Simulation summary

PBEsol run on fct CoPt, silicon substituting for platinum, 1 in 16 finished: energy of substitution = -0.8 eV